DFT results

According to r²SCAN+rVV10, a surface Ir atom (bonded to 9 Ir, and to I of the adsorbate; 1.2 Å below the adsorbate-free surface's top heavy atom) beside intact adsorbed HI on O-covered Ir(111) (0.25 ML, fcc sites, 2×2) (coverage 0.98 × 10¹⁴ cm⁻²) (remark: at best metastable, as a reacted form is lower) has a minimum bond distance r_min(Ir–Ir) of 2.73 Å, a length of the longest iridium–iridium bond of 2.74 Å and a bond length between surface Ir and adsorbate I of 2.68 Å.
According to r²SCAN+rVV10, Gd/Ce co-doped o-HfO2 (nonpolar Pbcn, 6.25 cation% Gd, 3.12 cation% Ce, 1.56% of O sites vacant for charge compensation) (σ = 0, single SQS configuration, Hf29Gd2CeO63) has a volume per cation site of 36.66 Å³.
According to r²SCAN, an O atom (bonded to 2 In, 1 Ga and 1 Zn at 1.82 to 2.54 Å) in low-density a-InGaZnO4 model with ρ = 4.75 g·cm⁻³ (pristine structure from quench run 4) (remark: such values missed their lab check; a learned potential made the glass) has a ¹⁷O QCC (C_Q) of 4.36 MHz and a η (EFG) of 0.19.
According to r²SCAN+rVV10, SiH2(NHtBu)2 adsorbed on fluorinated monoclinic HfO2(-111), with 18.3 F per nm² (molecular adsorption, coverage 0.76 nm⁻²) (remark: the surface is metastable, as it has a lower form; a bond of the surface opens) has a shortest bond length between an H atom of the adsorbate and an Hf atom of the surface of 2.08 Å, a largest change in Si-H bond length on adsorption of 0.081 Å, a largest change in Si-N bond length on adsorption of -0.037 Å and a largest change in C-N bond length on adsorption of 0.020 Å.
According to r²SCAN+rVV10, the V(001)/P4mm-PbTiO3(001)/V(001) junction in short circuit (17 cation layers, TiO2-terminated, bcc V strained to match the film, abrupt interfaces, single domain) (remark: not checked against measurements) has an avg. out-of-plane polar cation–anion offset (bulk) of 0.41 Å.
At the PBE0-D3(BJ)//ωB97X-D3(BJ) level, the gas-phase dissociation In(C5Me5) → In + C5Me5 (remark: not checked against measurements) shows a bond strength (BDE, 0 K) of 2.75 eV.
At the r²SCAN on HSE06 geometries level, the vacancy-oxygen pair (V_Si–O_i) in diamond cubic silicon (space group Fd-3m) (charge -1, spin 1/2, about C2v symmetry, nucleus: Si with 4 Si at 2.36 to 2.37 Å, 3.97 Å from the atom with the most spin, mean of 2 alike) (remark: rough, as it's sensitive to the k-mesh; the isotropic part lacks core polarization) shows an A_iso(²⁹Si) of -20.0 MHz and an anisotropic HF interaction constant b for ²⁹Si (defined by A∥ = a + 2b) of -2.99 MHz.
According to r²SCAN ΔSCF on r²SCAN+rVV10 geometries, an N atom (in a molecule with no bond to the surface; bonded to 2 C and Si; accepting an H bond from O) of intact adsorbed SiMe3(NEt2) on a-SiO2 (4.1 OH/nm²) (coverage 0.69 × 10¹⁴ cm⁻²) (remark: its lab check passed, but had no case like this; one small patch, and a learned potential made the glass; the surface is metastable, as it has a lower form; at best metastable, as a reacted form is lower) has a N 1s core-electron binding energy (CEBE) from the adsorbate-free substrate's vacuum level on a scale anchored to one measured line of 404.31 eV.